When a vacuum-separated Hf0.5Zr0.5O2 (011) slab containing 8 cation layers and constructed from the monoclinic structure (space group P21/c) (Hf/Zr alternating plane by plane, after adsorption of 1 NH3 per side per 38 Å² cell) is calculated with r²SCAN+rVV10 (remark: not checked against measurements; sensitive to the arrangement of H; the k-mesh can miss a band edge), the IE (higher-E_vac face) is 5.99 eV, the ionisation energy on the lower-vacuum-level side is 5.96 eV, the electron affinity referenced to the higher of the slab's two vacuum levels is 1.78 eV, the depth of the conduction band minimum below the lower of the two surface vacuum levels is 1.74 eV and the calculated band gap (counting any surface states) is 4.2 eV. When a Pca2_1 Hf0.5Zr0.5O2 (100) slab in vacuum (6 cation layers) (polar axis ∥ c, Hf–Zr alternating planes, 1×2 cell, bare, 1 Be on Hf and 1 V_O per 51 Å² cell, dopants at the outermost cation layer of the lower-vacuum-level face (as found before doping)) is calculated with r²SCAN+rVV10 (remark: not checked against measurements; the k-mesh can miss a band edge), the ionisation energy at the face with the higher vacuum level before doping is 7.58 eV, the IP at the lower-vacuum-level face (pre-doping) is 7.38 eV, the χ at the face whose vacuum level was higher before doping is 3.51 eV, the electron affinity of the surface that had the lower vacuum level before doping is 3.30 eV and the calculated band gap (counting any surface states) is 4.1 eV. We ran r²SCAN+rVV10 on an unsupported (101) thin film of I41/amd anatase TiO2 with a thickness of 6 metal-atom layers ((2×1) surface supercell, unpassivated, 2 Dy_Ti + 1 V_O per 39 Å², dopants in the central layers) (remark: not checked against measurements; the k-mesh can miss a band edge; 4f levels left out) and found that its IE (higher-E_vac face) is 7.70 eV, its ionisation energy on the lower-vacuum-level side is 7.51 eV, its electron affinity referenced to the higher of the slab's two vacuum levels is 4.88 eV, its depth of the conduction band minimum below the lower of the two surface vacuum levels is 4.69 eV and its calculated band gap (counting any surface states) is 2.8 eV. When a free-standing (100) film of 6 cation layers cut from cubic (Fm-3m) ZrO2 (with 1 H2O taken up on each face per 26 Å² cell) is calculated with r²SCAN+rVV10 (remark: not checked against measurements; the film left that phase as it relaxed, and what it became depends on the search; sensitive to the arrangement of H; the k-mesh can miss a band edge), the mean IE of the two faces is 6.83 eV, the electron affinity averaged over both surfaces is 2.58 eV and the calculated band gap (counting any surface states) is 4.3 eV. When c-CeO2(100) (fluorite, Fm-3m, free-standing slab, 6 cation layers) (adsorbate density 1 HF/29 Å² on each face) is calculated with one-shot HSE06 on r²SCAN+rVV10 orbitals and geometries (remark: not checked against measurements; sensitive to the arrangement of H; the k-mesh can miss a band edge), the mean IE of the two faces is 8.11 eV. When a t-HfO2 (001) slab in vacuum (P42/nmc, 6 cation layers) (indices based on a 3.6 × 3.6 × 5.2 Å unit cell, Cl substituted for 1 O per 25 Å² on each face, 2 Cl per O removed) is calculated with HSE06 on r²SCAN+rVV10 geometries (remark: this method missed its lab check; it may have no barrier to the lower form; only metastable; the k-mesh can miss a band edge), the average bulk-referenced IP of the two surfaces is 10.00 eV. When a vacuum-separated ZrO2 (-111) slab containing 6 cation layers and constructed from the monoclinic structure (space group P21/c) (2 H2O per side, doping 2 Al_Zr and 1 V_O per 44 Å² cell, dopants in the cation layer under the surface one) is calculated with one-shot HSE06 on r²SCAN+rVV10 orbitals and geometries (remark: not checked against measurements; sensitive to the arrangement of H; the k-mesh can miss a band edge), the ionization energy (IE) on the side nearer the dopant atoms is 6.92 eV, the ionization energy (IE) on the side opposite the dopants is 7.24 eV, the χ (dopant-side surface) is 1.52 eV, the electron affinity of the far surface is 1.84 eV and the calculated band gap (counting any surface states) is 5.4 eV. When a Pca2_1 Hf0.5Zr0.5O2 (100) slab in vacuum (6 cation layers) (polarization on c, alternating Hf and Zr layers, (1×2) cell, bare surfaces, 1 Mg-for-Hf substitution and 1 O vacancy per 51 Å² cell, dopants in the middle layers) is calculated with r²SCAN+rVV10 (remark: not checked against measurements; the doped film is only metastable; the k-mesh can miss a band edge), the ionisation energy at the face with the higher vacuum level before doping is 7.57 eV, the IP at the lower-vacuum-level face (pre-doping) is 7.63 eV, the χ at the face whose vacuum level was higher before doping is 3.44 eV, the electron affinity of the surface that had the lower vacuum level before doping is 3.50 eV and the calculated band gap (counting any surface states) is 4.1 eV. When a free-standing (111) film of 6 cation layers cut from monoclinic (P21/c) ZrO2 (bare, doped with 1 Ti for Zr per 49 Å² cell, dopants in the middle layers) is calculated with one-shot HSE06 on r²SCAN+rVV10 orbitals and geometries (remark: not checked against measurements; the k-mesh can miss a band edge), the IE (higher-E_vac face) is 7.86 eV, the ionisation energy on the lower-vacuum-level side is 7.66 eV, the electron affinity referenced to the higher of the slab's two vacuum levels is 2.90 eV, the depth of the conduction band minimum below the lower of the two surface vacuum levels is 2.70 eV and the calculated band gap (counting any surface states) is 5.0 eV. We ran one-shot HSE06 on r²SCAN+rVV10 orbitals and geometries on a Pca2_1 Hf0.5Zr0.5O2 (001) slab in vacuum (6 cation layers) (polarization along c, alternating Hf and Zr planes, 1×2 surface cell, 2 × (OH⁻ on +P, H⁺ on −P), 1 Ba on Hf sites and 1 O vacancy per 53 Å² cell, dopants in the surface cation layer on the −P side) (remark: not checked against measurements; sensitive to the arrangement of H; the k-mesh can miss a band edge) and found that its ionization potential E_vac − E_VBM at the positively polarized surface is 7.54 eV, its IP (P⁻ surface) is 7.11 eV, its P+ surface electron affinity is 2.20 eV, its electron affinity E_vac − EC on the side with negative bound polarization charge is 1.77 eV and its calculated band gap (counting any surface states) is 5.3 eV. We ran one-shot HSE06 on r²SCAN+rVV10 orbitals and geometries on a Pca2_1 ZrO2 (111) slab in vacuum (6 cation layers) (P ∥ c, 1 OH⁻ (positive face) and 1 H⁺ (negative face) per 46 Å² cell, with 1 Sr in place of Zr and 1 missing O, dopants in the −P face's outermost cation layer) (remark: not checked against measurements; includes a lasting rearrangement of the host; sensitive to the arrangement of H; the k-mesh can miss a band edge) and found that its ionization potential E_vac − E_VBM at the positively polarized surface is 7.29 eV, its IP (P⁻ surface) is 6.06 eV, its P+ surface electron affinity is 2.12 eV, its electron affinity E_vac − EC on the side with negative bound polarization charge is 0.90 eV and its calculated band gap (counting any surface states) is 5.2 eV. When a freestanding (010)-oriented brookite (Pbca) TiO2 film 6 cation layers thick (H2O adsorbed on both surfaces at 2 per 47 Å² each, indexed to lattice parameters 9.2, 5.4 and 5.1 Å) is calculated with one-shot HSE06 on r²SCAN+rVV10 orbitals and geometries (remark: this method missed its lab check; sensitive to the arrangement of H; the k-mesh can miss a band edge), the average bulk-referenced IP of the two surfaces is 7.80 eV. We ran one-shot HSE06 on r²SCAN+rVV10 orbitals and geometries on a freestanding rutile-type SnO2 (P42/mnm) nanosheet with (110) faces and a thickness of 4 cation layers ((2×1) cell, 2 NH3(ads)/43 Å² on each side) (remark: not checked against measurements; sensitive to the arrangement of H; the k-mesh can miss a band edge) and found that its mean IE of the two faces is 6.47 eV, its electron affinity averaged over both surfaces is 3.18 eV and its calculated band gap (counting any surface states) is 3.3 eV. When a vacuum-separated ZrO2 (-111) slab containing 6 cation layers and constructed from the monoclinic structure (space group P21/c) (bare, 1 Ta_Zr and 1 N_O per surface cell of 44 Å², dopants in the cation layer just below the surface) is calculated with one-shot HSE06 on r²SCAN+rVV10 orbitals and geometries (remark: not checked against measurements; the k-mesh can miss a band edge), the ionization energy (IE) on the side nearer the dopant atoms is 7.52 eV, the ionization energy (IE) on the side opposite the dopants is 7.40 eV, the χ (dopant-side surface) is 2.62 eV, the electron affinity of the far surface is 2.50 eV and the calculated band gap (counting any surface states) is 4.9 eV. We ran one-shot HSE06 on r²SCAN+rVV10 orbitals and geometries on a freestanding rutile-type GeO2 (P42/mnm) nanosheet with (101) faces and a thickness of 6 cation layers (2 × (one O → 2 F) per face, 2×1 cell, 46 Å²) (remark: this method missed its lab check; the k-mesh can miss a band edge) and found that its average bulk-referenced IP of the two surfaces is 10.02 eV. We ran one-shot HSE06 on r²SCAN+rVV10 orbitals and geometries on the 8-cation-layer α-Al2O3(01-12) slab (corundum, R-3c) in vacuum (4.8 × 4.8 × 13.0 Å cell setting, each surface with 1 × (2 N in place of 3 O) per 24 Å² cell) (remark: this method missed its lab check; the k-mesh can miss a band edge) and found that its average bulk-referenced IP of the two surfaces is 8.27 eV. We ran one-shot HSE06 on r²SCAN+rVV10 orbitals and geometries on a t-ZrO2 (101) slab in vacuum (P42/nmc, 6 cation layers) (3.6 × 3.6 × 5.2 Å cell setting, bare surfaces, 2 Zr replaced by Dy in the topmost cation layer and 1 O removed from the slab per 45 Å² cell) (remark: not checked against measurements; the k-mesh can miss a band edge; 4f levels left out) and found that its ionization energy (IE) on the side nearer the dopant atoms is 7.34 eV, its ionization energy (IE) on the side opposite the dopants is 7.80 eV, its χ (dopant-side surface) is 1.94 eV, its electron affinity of the far surface is 2.40 eV and its calculated band gap (counting any surface states) is 5.4 eV. When an unsupported (101) thin film of I41/amd anatase TiO2 with a thickness of 6 metal-atom layers ((2×1) surface supercell, unpassivated, 1 Ba_Ti + 1 V_O per 39 Å², dopants in the central layers) is calculated with r²SCAN+rVV10 (remark: not checked against measurements; the k-mesh can miss a band edge), the IE (higher-E_vac face) is 7.73 eV, the ionisation energy on the lower-vacuum-level side is 7.31 eV, the electron affinity referenced to the higher of the slab's two vacuum levels is 5.34 eV, the depth of the conduction band minimum below the lower of the two surface vacuum levels is 4.92 eV and the calculated band gap (counting any surface states) is 2.4 eV.